* Cs2AgTaS4 in Fddd, no. 70: DFT-r2SCAN ΔHf -1.27 eV/atom